Calculated properties

formula	space group	case	theory	result
ZrSiC2	#156	Ta on the Zr site (site 4 of 4), doped with 8.33% tantalum	DFT-PBEsol	a-axis length 3.297 angstrom; unit-cell edge length c 22.24 angstrom; mean dopant–neighbour distance over the 4 closest atoms 2.043 angstrom; lattice volume change on a per-atom basis -0.603 %
2H-NbSe2	-	I on the Se site, site fraction 1/16	r2SCAN+D3(BJ)	a-axis length 3.474 angstrom; unit-cell edge length c 12.79 angstrom; mean dopant–neighbour distance over the 3 closest atoms 2.855 angstrom; lattice volume change on a per-atom basis 2.672 %